First-principles data

Q: What does PBEsol+DMFT give for LiNbIrGa (space group F$\bar{4}$3m)?
A: The largest persistent d-electron local moment in the paramagnet is 0.062 Bohr magnetons and the largest instantaneous d-shell moment m$_{inst}$ is 1.710 Bohr magnetons.

Task: estimate the PBEsol+DMFT result for TiIn (space group P4/mmm) (on the lattice of MnIn).
Answer: largest persistent d-electron local moment in the paramagnet 0.246 Bohr magnetons, largest instantaneous d-shell moment m$_{inst}$ 1.667 Bohr magnetons and mass enhancement factor 1.272

Q: What does PBEsol+DMFT give for WNiIrRh (space group I$\bar{4}$m2)?
A: The largest persistent d-electron local moment in the paramagnet is 0.161 Bohr magnetons, the largest instantaneous d-shell moment m$_{inst}$ is 1.247 Bohr magnetons and the mass enhancement factor is 1.278.

Task: estimate the PBEsol+DMFT result for Rb$_3$Cr$_3$SeS$_5$ (space group Cm).
Answer: largest persistent d-electron local moment in the paramagnet 3.173 Bohr magnetons and largest instantaneous d-shell moment m$_{inst}$ 3.371 Bohr magnetons

Task: estimate the PBEsol+DMFT result for TiFeCoSi (space group F-43m).
Answer: largest persistent d-electron local moment in the paramagnet 0.476 Bohr magnetons, largest instantaneous d-shell moment m$_{inst}$ 1.677 Bohr magnetons and mass enhancement factor 1.727

Q: What does PBEsol+DMFT give for TaRu$_2$Si (space group P4/mmm)?
A: The largest persistent d-electron local moment in the paramagnet is 0.067 Bohr magnetons, the largest instantaneous d-shell moment m$_{inst}$ is 1.454 Bohr magnetons and the mass enhancement factor is 1.066.

Task: estimate the PBEsol+DMFT result for WMn$_2$Ga (space group Fm$\bar{3}$m).
Answer: largest persistent d-electron local moment in the paramagnet 0.896 Bohr magnetons, largest instantaneous d-shell moment m$_{inst}$ 2.194 Bohr magnetons and mass enhancement factor 1.993

Task: estimate the PBEsol+DMFT result for Y$_3$Ni$_2$Cu (space group P4/mmm).
Answer: largest persistent d-electron local moment in the paramagnet 0.064 Bohr magnetons, largest instantaneous d-shell moment m$_{inst}$ 1.009 Bohr magnetons and mass enhancement factor 1.123

Task: estimate the PBEsol+DMFT result for ScNbSn (space group P4/nmm).
Answer: largest persistent d-electron local moment in the paramagnet 0.138 Bohr magnetons, largest instantaneous d-shell moment m$_{inst}$ 1.741 Bohr magnetons and mass enhancement factor 1.046

Task: estimate the PBEsol+DMFT result for ScRu$_2$P$_2$ (space group I4/mmm).
Answer: largest persistent d-electron local moment in the paramagnet 0.031 Bohr magnetons, largest instantaneous d-shell moment m$_{inst}$ 1.427 Bohr magnetons and mass enhancement factor 1.064

Q: What does PBEsol+DMFT give for Cs$_2$VI$_3$F (space group Immm) (+3% uniaxial strain along [010], other dimensions held)?
A: The largest persistent d-electron local moment in the paramagnet is 2.995 Bohr magnetons and the largest instantaneous d-shell moment m$_{inst}$ is 3.039 Bohr magnetons.

Task: estimate the PBEsol+DMFT result for PtPdCo$_4$ (space group F$\bar{4}$3m).
Answer: largest persistent d-electron local moment in the paramagnet 1.238 Bohr magnetons, largest instantaneous d-shell moment m$_{inst}$ 1.747 Bohr magnetons and mass enhancement factor 3.111

Q: What does PBEsol+DMFT give for Ti4ZnInO2 (space group P-6m2) (-1.2% biaxial strain in the (10-10) plane)?
A: The largest persistent d-electron local moment in the paramagnet is 0.216 Bohr magnetons, the largest instantaneous d-shell moment m$_{inst}$ is 1.638 Bohr magnetons and the mass enhancement factor is 1.283.

Task: estimate the PBEsol+DMFT result for MgMn2Au3 (space group P4/mmm) (remark: not the ground state).
Answer: largest persistent d-electron local moment in the paramagnet 3.859 Bohr magnetons and largest instantaneous d-shell moment m$_{inst}$ 3.938 Bohr magnetons

Task: estimate the PBEsol+DMFT result for NbRu2Al (space group Fm-3m) (+1.6% uniaxial strain along [001]).
Answer: largest persistent d-electron local moment in the paramagnet 0.075 Bohr magnetons and largest instantaneous d-shell moment m$_{inst}$ 1.649 Bohr magnetons

Q: What does PBEsol+DMFT give for TiNb$_3$C$_2$ (space group P3m1)?
A: The largest persistent d-electron local moment in the paramagnet is 0.092 Bohr magnetons, the largest instantaneous d-shell moment m$_{inst}$ is 1.696 Bohr magnetons and the mass enhancement factor is 1.092.